Calculated properties

crystal & space group & functional & remark & result \\
\hline
monoclinic CsRbHOF & Cm & PBEsol & - & mean distance from the F site to its first shell of neighbours 2.766 Å \\
Fr2PIBr4 & I4mm & r2SCAN & - & lowest optical phonon at the zone centre (negative if imaginary) 27.44 cm⁻¹; mean electronic relative permittivity 3.364; long-wavelength refractive index (mean over directions) 1.834; birefringence (extraordinary less ordinary index) -0.142 \\
monoclinic Mg$_{4}$STe$_{3}$ & Cm & r2SCAN & doubtful: two programs disagree under PBEsol & volume 30.6 Å³ per atom \\
cubic RuRh$_{7}$ & Fm-3m & HSE06 & doubtful & density of states within about 0.2 eV of the Fermi level 0.859 states/eV per atom \\